Computed values

A neutral La vacancy (next to 1 Sb, 3 Se and 2 Sn) in La4SnSbSe2 (space group P2/m) (32-atom cell, from the pure elements) was studied in r2SCAN, where its formation energy E_f equals 3.96 eV.
Within HSE06, a neutral Sb vacancy (next to 2 Al and 2 Ga) in Ga₄Al₂P₃Sb₃ (space group Pm, No. 6) (24-atom supercell, referenced to the pure elements) (remark: doubtful: it includes the strain energy of another functional's geometry) is found to have a formation energy E_f of 3.34 eV.
Within r2SCAN+SOC, a neutral N vacancy (site 1 of 3) in Nb₅WC₃N₃ (space group P3m1, No. 156) (48-atom supercell, referenced to the pure elements) is found to have a formation energy E_f of 3.81 eV.
Within r2SCAN+D3(BJ), a neutral Si vacancy (site 3 of 11) in Ge4Si11C (space group Pm) (32-atom cell, from the pure elements) (remark: doubtful: it includes the strain energy of another functional's geometry) is found to have a formation energy E_f of 3.06 eV.
Within PBEsol, a neutral Sc vacancy in ScVF₆ (space group Fm3̄m, No. 225) (32-atom supercell, referenced to the pure elements) is found to have a formation energy E_f of 7.65 eV.
Within PBEsol, a neutral Nb vacancy in Zr3Nb2Ge3 (space group P63/mcm) (32-atom cell, from the pure elements) is found to have a formation energy E_f of 2.21 eV.
Within PET-MAD-S 1.6 (machine-learned potential), a neutral vanadium vacancy in ZrV₄W (space group F4̄3m, No. 216) (24-atom supercell, referenced to the pure elements) is found to have a formation energy E_f of 2.31 eV.
Within r2SCAN, a neutral C vacancy in Al₂C (space group P6₃/mmc, No. 194) (54-site supercell, μ_C at the C-rich limit) is found to have a formation energy E_f of 2.54 eV.
Neutral Ni on the Si site in Hf₂NiSi₂ (space group P4/mbm, No. 127) (30-atom supercell, referenced to the pure elements) was studied in r2SCAN, where its formation energy E_f equals 0.73 eV.
Neutral C in an interstitial position in Co₃Ni₄Cu (space group P2/m, No. 10) (32-atom supercell, referenced to the pure elements) was studied in r2SCAN, where its formation energy E_f equals 1.17 eV.
A neutral B vacancy in Cr₃B₂ (space group P4/mbm, No. 127) (30-site supercell, μ_B at the B-rich limit) was studied in r2SCAN, where its formation energy E_f equals 1.80 eV.
Within r2SCAN+SOC, a neutral Nb interstitial in TaNbC₂ (space group P6̄m2, No. 187) (32-atom supercell, referenced to the pure elements) (remark: doubtful: it includes the strain energy of another functional's geometry) is found to have a formation energy E_f of 4.68 eV.
A neutral Mo vacancy in Mo₂Ru₄CuAl (space group R3̄m, No. 166) (32-atom supercell, referenced to the pure elements) was studied in HSE06 (remark: doubtful: it includes the strain energy of another functional's geometry), where its formation energy E_f equals 4.38 eV.
Neutral Al on the Sb site (next to 1 Al and 3 Ga) in Ga₅AlAs₃Sb₃ (space group P3m1, No. 156) (48-atom supercell, referenced to the pure elements) was studied in vdW-DF3-opt2 (remark: doubtful: it includes the strain energy of another functional's geometry), where its formation energy E_f equals 1.01 eV.
A neutral Al vacancy in AlBNP (space group Pmc2₁, No. 26) (64-atom supercell, referenced to the pure elements) was studied in MACE-MPA-0+D3(BJ) (machine-learned potential), where its formation energy E_f equals 2.34 eV.
Within HSE06, a neutral N vacancy (next to 2 Al and 2 B) in AlBN2 (space group P-4m2) (32-atom cell, from the pure elements) (remark: doubtful: it includes the strain energy of another functional's geometry) is found to have a formation energy E_f of 5.23 eV.
A neutral In-on-Tl antisite in TlInSb4 (space group P6/mmm) (36-atom cell, from the pure elements) was studied in PBEsol, where its formation energy E_f equals 0.12 eV.
Within HSE06, a neutral Al vacancy (site 3 of 3) in Ni₆GaAl₅ (space group Cmmm, No. 65) (36-atom supercell, referenced to the pure elements) (remark: doubtful: it includes the strain energy of another functional's geometry) is found to have a formation energy E_f of 2.93 eV.
A neutral Mo vacancy (next to 2 Mo and 6 Ta) in Ta₃Mo₅ (space group P4/mmm, No. 123) (32-site supercell, μ_Ta at the Ta-rich limit) was studied in r2SCAN, where its formation energy E_f equals 3.46 eV.
Within HSE06, a neutral Ge-on-Sb antisite in Au2GeSb (space group R-3m) (28-atom cell, from the pure elements) (remark: doubtful: it includes the strain energy of another functional's geometry) is found to have a formation energy E_f of 0.43 eV.
Within r2SCAN+SOC, a neutral Zr-on-Al antisite (site 1 of 8) in Zr3NbAl12 (space group P4mm) (64-atom cell, from the pure elements) is found to have a formation energy E_f of 0.79 eV.
Within PET-MAD-S 1.6 (machine-learned potential), a neutral Pd vacancy (13-fold site) in La₂Rh₂Pd₄B (space group P4/mmm, No. 123) (36-atom supercell, referenced to the pure elements) is found to have a formation energy E_f of 1.44 eV.
A neutral La vacancy in LaPt₂ZnSi (space group P4/nmm, No. 129) (30-atom supercell, referenced to the pure elements) was studied in HSE06 (remark: doubtful: it includes the strain energy of another functional's geometry), where its formation energy E_f equals 4.19 eV.
Within r2SCAN, a neutral Ga vacancy (site 5 of 6) in Ga₆Al₂AsSb₇ (space group P3m1, No. 156) (48-atom supercell, referenced to the pure elements) is found to have a formation energy E_f of 2.68 eV.
Neutral C in an interstitial position in ZrPd₂P₂ (space group P3̄m1, No. 164) (30-atom supercell, referenced to the pure elements) was studied in HSE06 (remark: doubtful: it includes the strain energy of another functional's geometry), where its formation energy E_f equals 2.63 eV.
Neutral Ge on the Si site in Sn₃Ge₇Si₂ (space group C2, No. 5) (36-atom supercell, referenced to the pure elements) was studied in optB88-vdW (remark: doubtful: it includes the strain energy of another functional's geometry), where its formation energy E_f equals -0.05 eV.
A neutral Pd vacancy in MgPd2Cu (space group P4/mmm) (32-atom cell, from the pure elements) was studied in r2SCAN+SOC (remark: doubtful: it includes the strain energy of another functional's geometry), where its formation energy E_f equals 1.53 eV.
A neutral Bi-on-Sc antisite (next to 2 Bi, 1 Se and 3 Te) in Sc4BiTe2Se (space group P2/m) (32-atom cell, from the pure elements) was studied in HSE06 (remark: doubtful: it includes the strain energy of another functional's geometry), where its formation energy E_f equals 2.89 eV.
A neutral As vacancy (site 4 of 6) in InAl₃PAs₃ (space group P3m1, No. 156) (48-atom supercell, referenced to the pure elements) was studied in r2SCAN, where its formation energy E_f equals 4.58 eV.
Within r2SCAN, a neutral F interstitial in ScNiF₅ (space group C2/c, No. 15) (28-atom supercell, referenced to the pure elements) (remark: not the ground state) is found to have a formation energy E_f of -0.68 eV.
A neutral Zr vacancy in ZrTiSb₂ (space group P2₁, No. 4) (32-atom supercell, referenced to the pure elements) was studied in PET-OMAD-S (machine-learned potential), where its formation energy E_f equals 2.43 eV.
Within PBEsol, a neutral W vacancy (site 2 of 2) in Ta₃W₂N₅ (space group Amm2, No. 38) (50-atom supercell, referenced to the pure elements) is found to have a formation energy E_f of -1.47 eV.